{"compound": "Ir interstitial in a-La2Si2O7", "system": "Fermi level in the centre of the gap", "method": "DD-PBE0 on r2SCAN geometries", "remark": "not checked against measurements; a learned potential made the glass", "stable charge state q [e]": 1}
{"compound": "Sn diffusion along the coincidence-site-lattice interface between Cu(111) and β-Si3N4(0001)", "system": "commensurate 9:1 interface supercell, rotated 0°, Si3N4 strained -0.3%/-0.3%", "method": "DFT-PBEsol", "remark": "the same calculation in r2SCAN missed its lab check; an idealized interface", "energy of the segregated solute minus that at its most stable site in bulk Cu [eV]": -0.45}
{"compound": "α-cristobalite SiO2(101) with 4.9 single silanols per nm²", "system": "band of the O-H stretch of OH bonded to Zr (the 3rd highest in wavenumber of 3 such; one mode per cell) at the reacting site before the step Zr-O-H* + Hf(NMe2)4 → Zr-O-Hf(NMe2)3* + HNMe2 (earlier: ZrCl4 binds at O-H and loses Cl as HCl, then H2O replaces the grafted group's Cl with OH, releasing HCl (three times)), 1.6 nm² cell", "method": "DFT-PBEsol", "remark": "not checked against measurements; rough, from few k-points", "infrared intensity per cell, sum of the two in-plane polarizations [km/mol]": 57}
{"compound": "a-InGaZnO (In:Ga:Zn = 2:3:1)", "system": "In atom (with a share of the trapped electrons; neighbours O at 2.14, 2.15 and 2.17 Å; nearest metal Ga at 2.69 Å; 1.69 Å from the defect) at an O vacancy (charge 0; the missing O was bonded to 1 In and 2 Ga; nearest metals Ga at 1.6 Å, In at 1.7 Å, Ga at 2.8 Å, Ga at 3.2 Å and Ga at 3.6 Å)", "method": "HSE06 ΔSCF on r2SCAN geometries", "remark": "not checked against measurements; a learned potential made the glass; includes a lasting rearrangement of the glass", "In 3d chemical shift in binding energy, referenced to the average of all In sites in the defect-free film [eV]": -0.29}
{"compound": "gaseous W(C2Me2)(CO)5", "system": "name: (2-butyne)pentacarbonyltungsten", "method": "G0W0@ωB97X-D3(BJ)//ωB97X-D3(BJ)", "remark": "not checked against measurements", "ionization energy of occupied level 7, counted from the highest, degenerate levels grouped [eV]": 14.8, "ionization energy of occupied level 8, counted from the highest, degenerate levels grouped [eV]": 14.9, "ionization energy of occupied level 9, counted from the highest, degenerate levels grouped [eV]": 15.1, "ionization energy of occupied level 10, counted from the highest, degenerate levels grouped [eV]": 15.1, "ionization energy of occupied level 11, counted from the highest, degenerate levels grouped [eV]": 15.5, "ionization energy of occupied level 12, counted from the highest, degenerate levels grouped [eV]": 15.8}
{"compound": "a-InGaZnO (In:Ga:Zn = 2:1:2)", "system": "In atom (bonded to 5 O; 3.86 Å from the defect) at interstitial H (charge -1; as a hydroxyl; nearest metals Ga at 2.3 Å, Ga at 2.5 Å, Ga at 2.6 Å, Zn at 2.6 Å and In at 2.6 Å)", "method": "LAK on r2SCAN geometries", "remark": "such values missed their lab check, which had only other elements; a learned potential made the glass; metals trap two of the electrons, and in HSE06 such forms are almost never as stable as charge +1; includes a lasting rearrangement of the glass; the sign means little, as η is near 1", "C_Q(¹¹⁵In) [MHz]": -162}
{"compound": "GaN", "system": "iron–fluorine defect pair (Fe_Ga–F_N), charge +2, spin 5/2, about Cs symmetry, nucleus: Ga with 4 N at 1.94 to 1.95 Å, 3.23 Å from the atom with the most spin", "method": "PBEsol on HSE06 geometries", "remark": "the isotropic part lacks core polarization", "⁶⁹Ga isotropic hyperfine coupling [MHz]": 10.6, "axial hyperfine coupling constant b of ⁶⁹Ga (with A∥ = a + 2b) [MHz]": 1.98}
{"compound": "TiO2", "space_group": "I41/amd, No. 141", "system": "anatase structure, shear on the (011) plane along [100], all other stress components relaxed", "method": "DFT-r2SCAN", "strain energy at 1.4% shear strain [meV/atom]": 0.4, "strain energy at 3.5% shear strain [meV/atom]": 2.7, "strain energy at 7% shear strain [meV/atom]": 11.0, "strain energy at 10.5% shear strain [meV/atom]": 24.7, "strain energy at 12.2% shear strain [meV/atom]": 33.6, "strain energy at 14% shear strain [meV/atom]": 43.9}
{"compound": "a-InGaZnO (In:Ga:Zn = 5:1:3)", "system": "In atom (neighbours O at 2.04, 2.09, 2.10, 2.15 and 2.15 Å; nearest metal In at 3.08 Å; 2.69 Å from the defect) at an O vacancy with one H 2.3 Å away (charge 0; as H on metal; the missing O was bonded to 3 In and 1 Zn; the metals nearest to the vacant site are In at 1.9 Å, In at 2.0 Å, In at 2.7 Å, Zn at 2.7 Å and In at 3.4 Å)", "method": "DFT-r2SCAN", "remark": "not checked against measurements; a learned potential made the glass; the structure isn't a minimum in HSE06; this method's Ga and In couplings were 30 to 70% too small in two measured radicals; the isotropic part lacks core polarization; this form is never the stable one in HSE06", "a_iso(¹¹⁵In) [MHz]": -29.5, "¹¹⁵In HFCC (smallest-magnitude principal component) [MHz]": -26.5, "principal value of A(¹¹⁵In) with the second-largest magnitude [MHz]": -30.6, "principal value of A(¹¹⁵In) with the largest magnitude [MHz]": -31.4}
{"compound": "surface reaction CH3OH* → CH3* + OH* on Mo(321) precovered with 1.2 PhEt/nm²", "system": "1.67 nm² cell, PhEt: ethylbenzene", "method": "harmonic transition-state theory on r2SCAN+rVV10//rev-vdW-DF2", "remark": "the same calculation in rev-vdW-DF2 missed its lab check on clean surfaces' barriers; any barrier to entering the layer is left out", "log₁₀ of the reaction probability per gas-surface collision at 300 °C, without blocking by the layer": -1.1}
{"compound": "non-crystalline In-Ga oxide of metal composition In:Ga = 3:1", "system": "O atom (bonded to 2 In and 1 Ga; 3.58 Å from the defect) at interstitial H (charge -1; as H on metal; nearest metals In at 1.8 Å, In at 2.0 Å, Ga at 2.9 Å, In at 3.1 Å and In at 3.3 Å)", "method": "LAK on r2SCAN geometries", "remark": "such values missed their lab check; a learned potential made the glass; usually not the lowest form at this charge", "¹⁷O quadrupolar coupling constant C_Q [MHz]": 4.96}
{"compound": "N_O substitutional defect near the Al2O3/Al0.25Ga0.75N(0001) interface", "system": "1.1 Å into amorphous Al2O3 from interface 2 (N face, (000-1), of Al0.25Ga0.75N), site bonded to 3 Al", "method": "HISS", "remark": "one site in one model; the same calculation in HSE06 missed its lab check", "energy of the +1/0 transition level relative to the valence-band edge of Al0.25Ga0.75N [eV]": 1.22, "energy of the 0/-1 transition level relative to the valence-band edge of Al0.25Ga0.75N [eV]": 2.60}